First-principles data

When neptunium palladium antimonide (NpPd<sub>2</sub>Sb) (space group P6<sub>3</sub>/mmc) is calculated with r2SCAN+rVV10 (remark: the magnetic order is undecided), the magnetic moment is 0.99 μB per atom.
When bismuth(III) phosphate (space group C2/c) is calculated with HSE06, the calculated least direct gap is 4.90 eV and the calculated band gap with spin-orbit coupling is 4.04 eV. In the lab, BiPO4 (phase not stated) shows a band gap of 3.85 eV.
When Co3NiSb4 (space group P-3m1) is calculated with r2SCAN, the largest atomic moment is 0.67 μB, the magnetisation is 0.00 T, the size of the spin polarisation at Fermi level is 0.00 % and the lead of parallel spins over the best other order is -8 meV per magnetic atom.
When low-temperature phase MnBi (space group P63/mmc) is calculated with r2SCAN, the bulk modulus is 49 GPa.
We ran r2SCAN on manganese gallium phosphide (Mn<sub>2</sub>Ga<sub>6</sub>P) (space group Cmm2) and found that its largest atomic moment is 3.72 μB, its magnetisation is 0.02 T and its size of the spin polarisation at Fermi level is 11 %.
When Y<sub>2</sub>BC<sub>2</sub>H (space group Pnma) is calculated with r2SCAN, the density is 4.15 g/cm³, the energy above competing phases is 50 meV/atom and the cohesive energy is 5.90 eV/atom.
We ran PBEsol+DMFT at 600 K with a fixed double counting, paramagnetic on Ta<sub>3</sub>WMn<sub>4</sub> intermetallic (space group Im-3m) (double counting: fixed, bands: pbesol, kelvin: 600) and found that its paramagnet's gap by DMFT is 0.0 eV, its mass enhancement by DMFT is 1.20, its electronic heat capacity coefficient γ by DMFT, per formula unit is 9.2 mJ/(mol K²), its paramagnet's largest lasting local moment along one axis by DMFT is 0.18 μB and its largest instantaneous local moment along one axis by DMFT is 1.78 μB.
We ran r2SCAN on the (001) surface of Fe8AsS7 (space group P4mm) and found that its surface energy is 0.05 J/m².
When Cr<sub>6</sub>Co<sub>3</sub>NiSi<sub>2</sub>C<sub>2</sub> (space group Pmm2) is calculated with r2SCAN, the largest atomic moment is 2.27 μB, the magnetisation is 0.35 T, the size of the spin polarisation at Fermi level is 24 % and the lead of parallel spins over the best other order is -85 meV per magnetic atom.
We ran derived from the RPA on the spins' coupling (on r2SCAN+U's orbitals) on vanadium(IV) fluoride (space group I4/mmm) and found that its lead of the best antiparallel order over parallel spins by the RPA is 24 meV per magnetic atom.
When MgTi(BO<sub>3</sub>)<sub>2</sub> (space group R-3) is calculated with HSE06, the calculated least direct gap is 4.69 eV.
When NaTcO(AsO<sub>4</sub>) (space group C2/c) is calculated with r2SCAN, the magnetic moment is 0.38 μB per atom.
We ran r2SCAN+U on tetragonal SrAcFeReO6 (space group P4/mmm, No. 123) and found that its calculated least direct gap is 0.94 eV and its calculated band gap with spin-orbit coupling is 0.90 eV.
When zinc gallium selenide (ZnGaSe<sub>2</sub>) (space group I-42m) is calculated with r2SCAN+rVV10, the density is 4.91 g/cm³, the energy above competing phases is 242 meV/atom, the cohesive energy is 3.04 eV/atom and the states at Fermi level is 0.03 per eV per atom.
We ran r2SCAN on sodium lithium titanium telluride (Na<sub>2</sub>Li<sub>4</sub>Ti<sub>4</sub>Te<sub>9</sub>) (space group P3m1) and found that its formation energy is -0.97 eV per atom.
When ZrTi2C (space group Cmcm) is calculated with r2SCAN, the magnetic moment is 0.00 μB per atom.
We ran HSE06 on bismuth molybdenum oxide (BiMoO<sub>3</sub>) (space group R3c) and found that its calculated least direct gap is 1.51 eV.
We ran r2SCAN on TiPdAu3 (space group Cm) and found that its formation energy is -0.43 eV per atom.
When nickel scandium rhodium oxide (NiScRhO<sub>5</sub>) (space group Cc) is calculated with HSE06, the magnetic moment is 0.00 μB per atom.
We ran r2SCAN on Co<sub>2</sub>Rh<sub>4</sub>Be<sub>2</sub>Al<sub>3</sub> intermetallic (space group I4/mmm) and found that its shear modulus is 116 GPa and its Young's modulus is 293 GPa.
We ran r2SCAN on scandium tantalum nitride (Sc<sub>2</sub>Ta<sub>2</sub>N) (space group C2/m) and found that its density is 9.27 g/cm³, its energy above competing phases is 38 meV/atom, its cohesive energy is 6.60 eV/atom and its states at Fermi level is 0.79 per eV per atom.
We ran r2SCAN+rVV10 on the (111) surface of Li6SbN (space group Cmme) and found that its surface energy is 0.54 J/m².
We ran HSE06 on Li<sub>5</sub>Cd<sub>4</sub>Al<sub>2</sub>VS<sub>12</sub> (space group C2) and found that its calculated band gap is 1.84 eV.
We ran HSE06 on barium iron oxide (BaFe<sub>2</sub>O<sub>3</sub>) (space group I4<sub>1</sub>/amd) and found that its volume is 15.5 Å³ per atom.